Simulation summary

| Compound | Space group | System | Method | Yellowness (b*) | Chroma C* | Solar absorption efficiency of a flat surface [%] | Visible light transmission (VLT) at 10 nm film thickness [%] | Hyperbolic bandwidth [eV] | 633 nm reflectivity contrast between light polarizations [points] |
|---|---|---|---|---|---|---|---|---|---|
| AgTe2 | P-3m1 | wavelength: 633, thickness: 10 | r²SCAN+D4 | 0.0 | 1 | 16 | 29 | 0.00 | 6 |
| Ir6La4O19 | I23 | wavelength: 633, thickness: 10 | PBEsol | -14 | 14 | 73 | 86 | 0.00 | 0 |
| AgTe3 | R-3m | wavelength: 633, thickness: 10 | r²SCAN+rVV10 | 0.0 | 0.0 | 15 | 20 | 0.00 | 4 |